Sr-Rh-Ga compound Sr2Rh2Ga (space group No. 71); DFT-r2SCAN; 450 nm reflectance: 44 %; 550 nm reflectance: 46 %; 633 nm reflectance: 47 %; 650 nm reflectance: 46 %